DFT results

With PET-OMAD-S (machine-learned potential), we obtain for gallium scandium nitride (GaScN₂) (space group R-3m, no. 166) an average volume per atom of 10.3 Å³ per atom.
With r²SCAN+D3(BJ), we obtain for Bi₆Se₂Te₇ (space group C2/m, no. 12) an effective mass of electrons of 0.14 m_0.
With r2SCAN, we obtain for C14 Laves phase TiFe2 (space group P63/mmc) (remark: doubtful: it includes the strain energy of another functional's geometry) a formation energy of -0.13 eV per atom. Experiment gives it a formation enthalpy of -87.4 kJ/mol, or -0.302 eV/atom.
With SevenNet-l3i5 (machine-learned potential), we obtain for Sr2HfTiO6 (space group Pmm2) a minimum optical phonon frequency ω_min at the Γ point (imaginary modes negative) of -153.2 1/cm.
Calculations on BaCaZr2O6 (space group P4/mmm) (at 5 GPa) with HSE06@PBE yield a calculated band gap of 5.15 eV.
With LDA, we obtain for intermetallic W₃Nb (space group Pm-3m, no. 221) a density of states within about 0.2 eV of the Fermi energy of 1.393 states/eV per atom and a Fermi-surface average of v_F of 3.450 10⁵ m/s.
Calculations on In₂CdSe₂Te₂ (space group Ama2, no. 40) with MACE-MPA-0 (machine-learned potential) yield a formation energy of -0.49 eV per atom.
Calculations on IrPtNi6Si8 (space group Pm) (+1.2% biaxial strain in the (001) plane) with GFN1-xTB (tight binding) (remark: doubtful: it relaxed to a cell whose proportions differ from the given one's by over 8%) yield an energy relative to the unstrained structure of 1.421 meV atom⁻¹ and an average in-plane stress (tensile positive) of 1.480 GPa.
Calculations on Ni2MnTl (space group Fm-3m) with PBEsol (remark: doubtful: it includes the strain energy of another functional's geometry) yield a formation energy of 0.17 eV per atom.
Calculations on Rh2O3(II)-type In₂O₃ (+4.5% shear, axes [010] and [100]) with BLYP (remark: doubtful) yield a m_h* (harmonic average over directions) of 2.471 m_0.
Calculations on Co₆NbGe₃Si₃ (space group P6mm, no. 183) with MACE-MPA-0 (machine-learned potential) yield a minimum optical phonon frequency ω_min at the Γ point (imaginary modes negative) of -61.76 1/cm.
Calculations on tantalum tungsten nitride (TaW₅N₆) (space group C2/m, no. 12) with PBEsol yield a calculated band gap of 0.00 eV.
With PET-OMAD-S (machine-learned potential), we obtain for intermetallic IrAl₃ (space group R-3m, no. 166) (-2.4% uniaxial strain parallel to [1-100]) an energy relative to the unstrained structure of 4.429 meV atom⁻¹ and a σ_uniaxial (tensile > 0) of -3.868 GPa.
With r²SCAN+SOC, we obtain for YMg2 (space group P63/mmc) a density of states within about 0.4 eV of the Fermi energy of 0.927 states/eV per atom.
With PBE+D3(BJ), we obtain for W3ReS8 (space group P-6m2) a formation energy of -0.82 eV per atom.
Calculations on hafnium nickel silicide (HfNi₂Si₂) (space group I4/mmm, no. 139) (+1% uniaxial strain parallel to [001]) with PBEsol yield a density of states within about 0.2 eV of the Fermi energy of 0.538 states/eV per atom, an energy relative to the unstrained structure of 0.627 meV atom⁻¹ and a σ_uniaxial (tensile > 0) of 1.685 GPa.
Calculations on indium aluminum nitride (InAl₃N₄) (space group P3m1, no. 156) ((0001)-plane biaxial strain: +1%) with PET-MAD-S 1.6 (machine-learned potential) yield an energy relative to the unstrained structure of 2.748 meV atom⁻¹ and an average in-plane stress (tensile positive) of 3.720 GPa.
Calculations on vanadium niobium silicide (VNbSi₂) (space group R-3m, no. 166) with PET-OMat-S (machine-learned potential) yield an average volume per atom of 15.9 Å³ per atom.
With LDA, we obtain for zinc tin oxide (ZnSnO₃) (space group R32, no. 155) an effective mass of electrons of 0.15 m_0.
Calculations on B2 CoAl (space group Pm-3m) (+1% uniaxial strain along [111]) with PBE yield a minimum optical phonon frequency ω_min at the Γ point (imaginary modes negative) of 312.7 1/cm.
Calculations on hafnium zirconium titanium oxide (HfZrTi₂O₈) (space group Pm, no. 6) with MACE-MPA-0 (machine-learned potential) yield a formation energy of -3.34 eV per atom.
With rev-vdW-DF2, we obtain for tin lead oxide (SnPb₃O₄) (space group I4mm, no. 107) ((001)-plane biaxial strain: +1.2%) a (001) out-of-plane strain of -1.699 %.
With HSE06@PBE, we obtain for θ-Al₂O₃ (space group C2/m, no. 12) ((001)-plane biaxial strain: +4.5%) a calculated smallest valence-to-conduction band gap at the same k-point of 5.610 eV. In experiments on unstrained Al2O3 (α, R-3c), the band gap is 8.8 eV (direct).
Calculations on thorium antimonide (ThSb₂) (space group P4/nmm, no. 129) ((110)-plane biaxial strain: +1.5%) with WC yield a density of states within about 0.2 eV of the Fermi energy of 0.397 states/eV per atom.